Computed values

non-crystalline SiO2 with 4.1 surface OH groups per square nanometer, MoCl5 adsorbed on a full inhibitor layer of CF3COOH (bound by CF3COOH + OH* → C2O2F3* + H2O; 3.4 per nm²), less one molecule per cell,, slab cell with a surface area of 1.45 nm² | transition-state theory on HSE06-D3(BJ)//r2SCAN+rVV10 (remark: not checked against measurements; one patch of a glass that a learned potential made; the slab has a lower form; with estimated vibrations) | Arrhenius activation energy of molecular desorption (400 °C) 0.63 eV | log10 of the rate constant of molecular desorption in s⁻¹ (250 °C) 10.4 | log10 of the rate constant of molecular desorption in s⁻¹ (400 °C) 11.8 | log10 of the rate constant of molecular desorption in s⁻¹ (550 °C) 12.7
single F-for-O substitution in amorphous-phase InGaZnO4, O site, first coordination shell in the undefected structure: 2 Ga (1.83, 1.85 Å) + 1 Zn (1.96 Å) | HISS (remark: a learned potential made the glass; not checked against measurements; one site in one model) | reaction energy of filling the O vacancy (negative if favourable) (from ½F2, charge 0 when empty and +1 when filled, Fermi level at the conduction band minimum) -4.20 eV | reaction energy of filling the O vacancy (negative if favourable) (from ½F2, charge +2 when empty and +1 when filled, Fermi level at the conduction band minimum) -4.79 eV
bare Mo(110), reaction [C2H5O]* + Ru(tmm)(CO)3 → [C2H5O]Ru(tmm)(CO)2* + CO (Ru(tmm)(CO)3 = tricarbonyl(trimethylenemethane)ruthenium) at a full inhibitor layer of ethanol (bound by EtOH → C2H5O* + ½ H2; 5.9 per nm²), less one molecule per cell,, 1.54 nm² cell, gas at 10 Pa | transition-state theory on optB88-vdW//r2SCAN+rVV10 (remark: not checked against measurements; a lower path may exist; from a constrained structure, not a true saddle; the reference layer relaxed to a lower form; the top may be a constrained point on the way into the layer; with estimated vibrations) | log10 of the net rate per site in s⁻¹, ignoring competing reactions (150 °C) -8.5 | log10 of the net rate per site in s⁻¹, ignoring competing reactions (250 °C) -7.3 | log10 of the net rate per site in s⁻¹, ignoring competing reactions (350 °C) -6.4
Si-I, Ta interstitial (Ta_{i}), most stable geometry for each charge state | DFT-HSE06 (remark: the spin is unsure) | isotropic principal value of the elastic dipole (positive if it expands the crystal) (charge +1, Fermi level at the valence band top) 5.4 eV
monoclinic HfO2 in P21/c, C on O's site next to F on O's site, charge 0, spin 1/2, on the O site with 4 Hf at a mean 2.20 Å and the O site with 3 Hf at a mean 2.08 Å, about C1 symmetry, nucleus: O with 4 Hf at 2.13 to 2.27 Å, 2.75 Å from the atom with the most spin | DFT-HSE06 (remark: this charge is never the stable one) | principal ¹⁷O hyperfine value (smallest in size) -7.18 MHz | principal ¹⁷O hyperfine value (middle in size) -7.43 MHz | principal ¹⁷O hyperfine value (largest in size) -24.2 MHz | core-polarization part of the isotropic ¹⁷O hyperfine coupling 4.28 MHz
pristine Ru(0001), tetraisopropoxohafnium adsorbed on a full inhibitor layer of butanethiol (bound by BuSH → C4H9S* + ½ H2; 5.7 per nm²), less one molecule per cell,, supercell area 1.57 nm², p_gas = 10 Pa | transition-state theory on r2SCAN+rVV10 (remark: not checked against measurements; with estimated vibrations) | log10 of the equilibrium fractional coverage by the intact molecule, ignoring reactions (250 °C) -6.9
polar orthorhombic (Pca21) ZrO2 with La on 12.5% of the cation sites, Ce on 6.25% of the cation sites and compensating vacancies on 3.12% of the O sites, stress-free, one quasi-random Zr26La4Ce2O62 cell | r2SCAN+rVV10 (remark: the polar phase is strongly distorted) | effective coordination number of La 7.2 | mean bond length of La 2.427 Å | effective coordination number of Zr 6.5 | mean bond length of Zr 2.145 Å | effective coordination number of Ce 7.5 | mean bond length of Ce 2.327 Å